Pb5ZnSTe5 (P3m1, trigonal) / r²SCAN-L (remark: doubtful: it includes the strain energy of another functional's geometry) / E_form -0.4 eV/atom
Pd2AuAgSn4 (P-3m1, trigonal), with the lattice vectors of Pd2AuCuSn4 / LDA (VWN) / calculated band gap E_g 0.0 eV
K3RbZnP2 (R3m) / PET-MAD-S 1.6 (machine-learned potential) (remark: without LO-TO splitting) / ω_max(Γ) 422 cm-1
BaBi2Al2O7 (R32, rhombohedral), -3% axial strain in the [0001] direction / r²SCAN-L / calculated band gap E_g 3.4 eV
LaCuGe (P-6m2, hexagonal), +1.5% biaxial strain parallel to (0001) / r²SCAN (remark: without LO-TO splitting) / ω_max(Γ) 197 cm-1
Sr2CoZnO2S2 (P3m1, trigonal) / r²SCAN / cell volume per atom 19 Å³/atom
ZrCoNiCu (Pmmm, orthorhombic) / HSEsol / Debye temperature from elastic constants 444.6 K
ZrIrCuIn (F-43m, cubic) / r²SCAN / a-axis length 6.476 angstrom / ρ 11.29 g/cm³ / ⟨d_NN⟩ 2.804 angstrom
AgYF4 (P4/mmm, tetragonal), with the lattice vectors of AgSbF4 / HSE06+BSE / E_B of the lowest-lying direct exciton 2.118 eV / reflectance at 589 nm 5.132 % / refractive index at 589 nm 1.586
Y2Ir6B (Fm-3m, cubic), -1% biaxial strain parallel to (001) / HSE06 / electronic density of states near the Fermi level (within about 0.2 eV) 0.333 states/eV per atom / strain energy 4.286 meV atom⁻¹ / average of the two in-plane principal stresses (tension taken as positive) -4.620 GPa
Ca2Cu2Cr2TeS5 (Pm, monoclinic) / r²SCAN / Debye temperature from elastic constants 335.8 K
Sc6MnTeSe (P-62m, hexagonal) / r²SCAN / E_form -0.7 eV/atom